Simulation summary

Calculations on Zn$_{2}$InPN$_{4}$ [Pmn2$_{1}$, no. 31] with PET-OMat-S (machine-learned potential) yield a formation energy of -0.3 eV per atom.

Calculations on CoRh2Ni [I-4m2] with PBEsol+DMFT yield a largest long-lived d-shell local moment in the paramagnetic state of 1.026 Bohr magnetons, a maximum short-time (τ = 0) d-shell moment of 1.742 Bohr magnetons and a quasiparticle mass renormalization of 2.014.

Calculations on NiGaO$_{3}$ [P6$_{3}$/mmc, no. 194] (ε$_{biax}$ = -1% in the (11$\bar{2}$0) plane) with LDA yield a density of states N(E) averaged over approximately E$_{F}$ ± 0.2 eV of 0.261 states/eV per atom, a degree of spin polarisation around E$_{F}$ of 96.62 % and a maximum spin magnetic moment on a single atom of 0.724 Bohr magnetons.

Calculations on Sc$_{4}$Pt$_{4}$BiSb$_{3}$ [P$\bar{4}$3m, no. 215] with PBEsol yield a formation energy of -1.1 eV per atom.

Calculations on Ga$_{4}$AlAs$_{2}$N$_{3}$ [P1, no. 1] with PET-OMat-S+D3(BJ) (machine-learned potential) yield a formation energy of -0.4 eV per atom.

Calculations on YCo$_{3}$B$_{2}$ [P6/mmm, no. 191] with PET-OMat-S (machine-learned potential) yield a lowest zone-center optical phonon frequency (negative if imaginary) of 161.4 cm^-1.

With HSE06, we obtain for Ag$_{2}$NiSi [P6$_{3}$/mmc, no. 194] a computed bandgap of 0.0 eV.

With r2SCAN, we obtain for wurtzite MgSe (uniaxial strain ε = +0.75% along [1$\bar{1}$00]) a lowest zone-center optical phonon frequency (negative if imaginary) of 60.56 cm^-1.

With PBEsol, we obtain for CaPdAl [P4/nmm, no. 129] a product of resistivity and electron mean free path along the c direction of 33.45 10⁻¹⁶ Ω m².

Calculations on HfGaS [P4/nmm, no. 129] with rev-vdW-DF2 yield a density of states N(E) averaged over approximately E$_{F}$ ± 0.2 eV of 0.379 states/eV per atom.

Calculations on La$_{2}$AgSn [Fm$\bar{3}$m, no. 225] with HSEsol yield a computed bandgap of 0.0 eV.

Calculations on TeO$_{2}$ [C2, no. 5] (ε$_{biax}$ = -3% in the (100) plane) with PBEsol (remark: doubtful: it relaxed to a cell whose proportions differ from the given one's by over 8%) yield an energy relative to the unstrained structure of 6.297 meV/atom and a mean biaxial stress (tension positive) of -2.266 GPa.